Calculated properties

Compound; Case; Method; Remark; Result
bromine transfer from TiNBr* to the N/Ti-terminated TiN(100) surface to give TiN* and Br*; -; r2SCAN+rVV10//rev-vdW-DF2; this method puts whole depositions too far uphill; reaction energy (each species adsorbed separately) 1.19 eV
fluorinated silicate glass (SiOF) containing 7 at.% F (Si36F8O68 cell); reaction Si-F + HF → Si-F + HF of one molecule with one Si-F bond, at one 1.59 Å bond picked for a low product, with the attacked Si bonded to 1 F and 3 O, and the leaving F to 1 Si; r2SCAN on r2SCAN+rVV10 geometries; "the same calculation in r2SCAN+rVV10 missed its lab check on reaction energies; the glass is a bond-switching model; an exchange, so it measures only a rearrangement of the glass"; reaction energy (from the free gas and the empty glass, with the by-product removed to the gas, negative if favourable) 0.00 eV
hydroxylated m-ZrO2(-111) (4.5 bridging OH nm⁻²); reaction OH* + aniline → NHPh* + H2O (surface group's replacement), 1.33 nm² cell; r2SCAN+rVV10; "not checked against measurements; the product isn't quite the equation's"; "reaction energy (from the separated reactants to the separated products) 0.06 eV; reaction energy (from the separated reactants to the adsorbed products, before desorption) -1.19 eV; desorption energy of the gaseous product 1.26 eV"
elementary step SiICH3* + * → SiCH3* + I* on tetragonal WSi2(112) with Si termination; -; optB88-vdW//rev-vdW-DF2; not checked against measurements; reaction energy (each species adsorbed separately) -0.28 eV
amorphous SiO2 with an areal OH density of 4.1 groups/nm²; "reaction O-H* + O-Ru(EtCp)* → (O)2Ru* + EtCpH (later ligand exchange; following O-H* + Ru(EtCp)(dmpd) → O-Ru(EtCp)* + Hdmpd; the grafted Ru is bonded to one O and one OH of the surface; dmpd = 2,4-dimethylpentadienyl), 1.45 nm² cell"; ωB97M-V//r2SCAN+rVV10; "not checked against measurements; one patch of a glass that a learned potential made"; reaction energy (to the separated products, at the best site found) 4.00 eV
amorphous Si3N4 film surface with NH2 and NH site densities of 4.3 and 4.3 nm⁻², respectively; reaction N-H* + WOCl4 → N-WCl4(OH)*, 1.16 nm² cell; ωB97M-V//r2SCAN+rVV10; "not checked against measurements; its edge-sharing tetrahedra may be unusually reactive; one patch of a glass that a learned potential made; other bonds change too; the slab has a lower form"; reaction energy (from the separated reactants to the adsorbed products, with the surface annealed) -1.61 eV
bare Cu(111); reaction Si(nPr)Cl3 → Si(nPr)Cl2* + Cl* (Si(nPr)Cl3 = trichloro(propyl)silane), 0.88 nm² cell; optB88-vdW//r2SCAN+rVV10; not checked against measurements; reaction energy (from the separated reactants to the adsorbed products) -1.13 eV
splitting of CH3NH2* into CH3* and NH2* on the CoSi2(111) surface with silicon as the outermost layer; -; RPBE//rev-vdW-DF2; not checked against measurements; reaction energy (each species adsorbed separately) -0.52 eV
the reaction HCOOH* + F* → HCOO* + HF* on Ru(0001); -; rev-vdW-DF2; not checked against measurements; reaction energy (each species adsorbed separately) -0.28 eV
amorphous Al2O3 with 7.2 OH per nm²; "reaction BuNH2* → BuNH2 at a full inhibitor layer of butylamine (bound by BuNH2 + OH* → C4H10N* + H2O; 3.6 per nm²), 1.11 nm² cell"; optB88-vdW//r2SCAN+rVV10; "r2SCAN+rVV10 missed its lab check on layers' densities and losses; one patch of a glass that a learned potential made; other bonds change too; the slab has a lower form"; reaction energy (to the separated products) 1.17 eV
splitting of surface-bound SiBrI into surface-bound SiI and one bromine adatom on the silicon/titanium-terminated (131) face of C54 TiSi2 (a-axis shortest, c-axis longest); -; r2SCAN+rVV10//rev-vdW-DF2; "not checked against measurements; a bond is so stretched that an adsorbate may be little more than its pieces; the surface itself rearranges"; reaction energy (each species adsorbed separately) 0.13 eV
the reaction Ni(NO)* → Ni* + NO* on Si-terminated NiSi2(111); -; rev-vdW-DF2; "this method puts whole depositions too far uphill; the surface itself rearranges"; reaction energy (each species adsorbed separately) -0.19 eV
dissociation of adsorbed C2H6 into 2 adsorbed CH3 on the Al-terminated RuAl(100) surface; -; rev-vdW-DF2; not checked against measurements; reaction energy (each species adsorbed separately) -0.29 eV
non-crystalline Na2Si2O5; reaction Na-O + H2O → Na-OH + H-O of one molecule with one Na-O bond, at one 2.48 Å bond picked for a low transition state, with the attacked Na bonded to 4 O, and the leaving O to 1 Si and 3 Na at angles of 96°, 120° and 121° to the bond; PBE0-D3(BJ) on r2SCAN+rVV10 geometries; "the same calculation in r2SCAN+rVV10 missed its lab check on reaction energies; a learned potential made the glass; other bonds change too; the search is unsure in glasses with a metal; includes a lasting rearrangement of the glass"; reaction energy (from the free gas and the empty glass, negative if favourable) -0.74 eV
the reaction Ti(cyclo[CCHCHCHCH])(N(CH3)2)3* → Ti(N(CH3)2)3* + cyclo[CCHCHCHCH]* on Al-terminated γ-TiAl(110); -; r2SCAN+rVV10//rev-vdW-DF2; "this method puts whole depositions too far uphill; the slab's lower magnetic state isn't used"; reaction energy (each species adsorbed separately) -0.64 eV
otherwise uncovered (10-10) surface of GaN; "reaction CH3* → CH2* + H* (decomposition of an adsorbed fragment; the group's H moves to a surface N atom that is three or more bonds from its site, and its C atom bonds to a surface Ga atom that is two bonds from its site) at two bonded surface atoms (Ga-CH3 and N-H), 1.32 nm² cell"; RPBE//r2SCAN+rVV10; not checked against measurements; reaction energy 0.18 eV